the aqueous half-reaction [WO₂F₄]²⁻ + H⁺ + e⁻ ⇌ [WOF₄(OH)]²⁻ was studied in ωB97M-V/C-PCM//B3LYP-D4 with no outer waters (remark: the same calculation in ωB97M-V/SMD missed its lab check), where its standard reduction potential on the SHE scale equals -0.41 V. the reaction Al(hfac)I* → Al(hfac)* + I* on Al/Cu-terminated θ-CuAl2(101) (hfac: hexafluoroacetylacetonate) was studied in RPBE//rev-vdW-DF2 (remark: this method puts whole depositions too far uphill), where its reaction energy E_rxn, non-interacting separate adsorbates equals 0.05 eV. A C atom (bonded to 2 O and C, and to O of the surface) of intact adsorbed acetic acid on bare (11̄02) surface of α-Al₂O₃ (adsorbate coverage of 0.82 per nm²) was studied in PBEsol ΔSCF on r2SCAN+rVV10 geometries (remark: not checked against measurements; at best metastable, as a reacted form is lower), where its chemical shift ΔEb of the carbon 1s binding energy relative to carbon bonded to 2 oxygen atoms and to carbon in AcOH vapour equals -0.37 eV. Substitutional Mg on the Hf site in HfB₂ (space group P6/mmm) was studied in RPBE on r2SCAN geometries (remark: not checked against measurements; may not be converged with the cell's size), where its dissolution energy of Mg with elemental bulk Mg and Hf as reference states equals 2.50 eV.